Simulation summary

When ZnGaAlO4 (Imma) is calculated with r2SCAN meta-GGA, the elastic shear modulus is 98 GPa and the Young's modulus is 253 GPa.
When ZnIn2GeN4 (Pna21) is calculated with DD-RSH-CAM with spin-orbit coupling, the calculated bandgap is 1.82 eV.
When a (111) slab of TaCr2 (Fd-3m) (without spin polarization) is calculated with r2SCAN meta-GGA, the E_surf is 3.71 J/m2.
We ran DFT-LDA on Nb3WCrSiB2 (Fmm2) and found that its elastic shear modulus is 171 GPa and its Young's modulus is 425 GPa.
We ran r2SCAN+D4 on GaGe2Si15Te2 (C2/m) and found that its calculated bandgap is 0.54 eV.
When the (100) surface of CdSiI2F4 (I-4) is calculated with r2SCAN meta-GGA, the E_surf is 0.26 J/m2.
When a (102) slab of Ca2Pt (Pnma) is calculated with r2SCAN meta-GGA, the E_surf is 0.71 J/m2.
We ran r2SCAN+rVV10 on Cs12Ag5BiCuTa5Te24 (F222) and found that its heat of formation is -0.74 eV atom⁻¹.